First-principles data

At the r2SCAN level, neutral Rb_{i} in Rb2MgMnF6 (space group P4/mmm) (30-atom supercell) (remark: not the ground state) shows a net spin moment of the cell of 14 μB and a largest spin moment on one atom of 4.380 μB.

At the r2SCAN level, the (100) facet of IrPt2B2 (space group C2/m) (12.1 Å thick) shows a surface energy of 1.92 J/m².

According to PBEsol, Al4HfZr2C6 (space group R-3m) (remark: without LO-TO splitting) has a highest zone-center phonon of 781 cm⁻¹.

At the rVV10 level, a 2D sheet of ZrMoSe4 (space group Cm) (2L) (remark: doubtful) shows an ionization energy of 5.87 eV.

According to PBEsol, Na6H2ClF3 (space group Cm) has a bulk modulus of 32 GPa.

At the PET-OMAD-S+D3(BJ) (machine-learned potential) level, a 2D sheet of W2Mo3Se10 (space group Cm) (1-layer) shows a cleavage energy of 0.88 J/m².

At the HISS level, Eu2ZnCu3Ga4 (space group Cm) shows a density of states within about 0.4 eV of the Fermi level of 0.384 states/eV per atom, a spin polarisation near the Fermi level of -2.35 % and a largest spin moment on one atom of 6.973 μB.

According to MACE-MPA-0 (machine-learned potential), InGa5Al2N4P4 (space group P1) has a longitudinal speed of sound in a polycrystal of 5.668 km/s, a transverse speed of sound in a polycrystal of 2.988 km/s and an elastic Debye temperature of 393.6 K.

At the optPBE-vdW level, Ti_{Bi} (site 1 of 2) in Bi3Se4 (space group R-3m) (1-in-12 replacement) shows a density of states within about 0.4 eV of the Fermi level of 0.651 states/eV per atom, a net spin moment of the cell of 0.002 μB and a largest spin moment on one atom of 0.001 μB.

According to LDA, Na2CdSiSe4 (space group I-42m) has a formation energy of -0.76 eV per atom.

At the EAM (force field) level, Cu5Co2PtNi6 (space group Cm) shows a bulk modulus of 150 GPa.

At the LDA level, the (110) facet of YZr2Ga (space group Cmcm) (8.3 Å thick) (remark: doubtful: it includes the strain energy of another functional's geometry) shows a surface energy of 1.71 J/m².